According to r2SCAN-D4//PBE0-D3(BJ), the gas-phase reaction Al(SiCl3)Cl2 → AlCl2 + SiCl3 (remark: not checked against measurements) has a BDE at 298 K of 264.0 kJ mol⁻¹.
According to DFT-HSE06, an O atom (bonded to 2 Al at 1.81 to 1.85 Å and 1 In at 2.14 Å; 0.7 Å into the amorphous Al2O3 from the interface) in a stack of Al2O3 on In-terminated InP(001) (remark: one small model of the interface) has a ground-state intrinsic atomic orbital (IAO) charge on the oxygen atom of -0.88 e.
At the one-shot HSE06 on r2SCAN+rVV10 orbitals and geometries level, a free-standing (111) slab of polar orthorhombic (Pca21) Hf0.5Zr0.5O2 with 5 cation layers (polarization along the c axis, alternating Hf/Zr layers, coverage of 1 NH3 per 45 Å² on each surface) (remark: not checked against measurements; sensitive to the arrangement of H; the k-mesh can miss a band edge) shows a bulk-referenced electron affinity (positive polarization face) of 0.27 eV and a depth of the bulk conduction band minimum below the vacuum level of the negative polar face of 1.81 eV.
According to r2SCAN on HSE06 geometries, Fe substituting for Si in β-silicon nitride (charge 0, spin 2, about Cs symmetry, nucleus: Fe with 4 N at 1.81 to 1.86 Å, part of the defect and with the most spin) (remark: transition-metal guests' couplings missed their lab check; the ground state is unsure; the orbital term is left out, and may be large) has a ⁵⁷Fe isotropic HFC constant of -10.4 MHz and an anisotropic ⁵⁷Fe hyperfine coupling constant b (A∥ = a + 2b) of -3.73 MHz.
According to r2SCAN-D4//ωB97X-D3(BJ), the gas-phase dissociative ionization e⁻ + Mo(tBu)Cl5 → MoCl5⁺ + tBu + 2 e⁻ (remark: not checked against measurements; the neutral has a lower form) has a 0 K thermochemical limit for the reaction of 9.02 eV.
According to optB88-vdW//r2SCAN+rVV10, the reaction C4H12NOSi* + H2 → C4H13NOSi + H* at a full inhibitor layer of bis(dimethylamino)dimethylsilane (bound by SiMe2(NMe2)2 + H* → SiC4H12N* + C2H7N; 1.8 per nm²) on amorphous Al2O3 surface bearing 7.2 OH groups per nm² (A = 1.11 nm² per cell) (remark: r2SCAN+rVV10 missed its lab check on layers' densities and losses; one patch of a glass that a learned potential made; the slab has a lower form) has a reaction energy with the products still adsorbed, referenced to the separated reactants of 1.84 eV, a net reaction energy with reactants and products at infinite separation of 2.53 eV and an energy cost of desorbing the volatile by-product of 0.69 eV.
At the PBEsol on HSE06+D3(BJ) geometries level, the model's only O atom bonded to five Hf in the amorphous HfO2 in a stack of HfO2 (amorphous) on WSe2 (monolayer) (remark: atoms' shifts narrowly missed their lab check; one small model of the interface) shows an O 1s ΔBE (initial state) vs. the a-HfO2 interior average of 0.06 eV.
According to DFT-r2SCAN, La4MgIr [F-43m, #216] (r2SCAN-optimized geometry) has a ρ₀ × λ, isotropic constant electron mean free path of 44.6 ×10⁻¹⁶ Ω m².
At the r2SCAN+rVV10 level, polar orthorhombic (Pca21) ZrO2 with La on 6.25% of the cation sites and compensating vacancies on 1.56% of the O sites ((001) film at -1% biaxial strain, one quasi-random Zr30La2O63 cell) (remark: not checked against measurements) shows a calculated band gap (counting any defect levels) of 3.88 eV.
According to HSE06 + Boltzmann transport with a constant mean free path, C15 NaAu2 (r2SCAN-optimized geometry) (remark: the same calculation in r2SCAN missed its lab check) has a low-field ordinary Hall constant at 295 K (positive if hole-like) of -1.80 ×10⁻¹⁰ m³/C.
According to DFT-r2SCAN, an O atom (bonded to 2 In and 1 Ga; 2.78 Å from the defect) at an O vacancy holding one H (charge -1; as H on metal; the missing O was bonded to 3 In; nearest metals In at 1.7 Å, In at 2.1 Å, In at 2.3 Å, Ga at 3.0 Å and Zn at 3.1 Å) in amorphous oxide with a metal composition of In:Ga:Zn = 4:2:3 (remark: not checked against measurements; a learned potential made the glass; it may ionize in a larger cell; metals trap two of the electrons, and in HSE06 such forms are almost never as stable as charge +1; without the cell's charged background, about 0.2 eV higher per unit of positive charge; with the core hole its sign may differ) has an initial-state oxygen 1s core-electron binding energy minus its mean value in the film without defects of 0.06 eV and a ΔEB(O 1s, initial state) with respect to the same site in the defect-free cell of 0.46 eV.
At the harmonic transition-state theory on optB88-vdW//rev-vdW-DF2 level, the reaction CH2NCH* → CH2* + HCN* on Ni/Si-terminated NiSi(010) (axes b < a < c) (remark: the same calculation in rev-vdW-DF2 missed its lab check on barriers) shows a log₁₀ of the forward rate constant kf (s⁻¹) at 200 °C of 1.8, a log₁₀ of the forward rate constant kf (s⁻¹) at 300 °C of 3.9, a log₁₀ of the forward rate constant kf (s⁻¹) at 400 °C of 5.4 and a lg(k_rev/s⁻¹) at 300 °C, site-normalised, unit coverages of 0.0.